According to hybrid DFT (HSE06), a substitutional Pd impurity in cubic diamond (carbon) has a ZPL of the conduction-band-to-defect transition (initial charge state +1) of 3.01 eV, a Franck–Condon shift for electron capture at charge +1 of 0.29 eV, an average phonon energy for electron capture in charge state +1 of 82 meV, a Huang–Rhys factor (lower bound) for electron capture in the +1 charge state of 3.6, a classical electron capture barrier for charge state +1 of 6.23 eV and a peak emission energy E<sub>em</sub> for electron capture at charge +1 (if radiative) of 2.71 eV. According to r²SCAN with HSE06 band edges, a vacancy on the Cd sublattice in Mg<sub>2</sub>CdO<sub>3</sub> in P-3m1, #164 has a ZPL of the conduction-band-to-defect transition (initial charge state -1) of 2.37 eV, a Franck–Condon shift for electron capture at charge -1 of 0.96 eV, an average phonon energy for electron capture in charge state -1 of 57 meV, a Huang–Rhys factor (lower bound) for electron capture in the -1 charge state of 16.8, a classical electron capture barrier for charge state -1 of 0.51 eV and a peak emission energy E<sub>em</sub> for electron capture at charge -1 (if radiative) of 1.41 eV.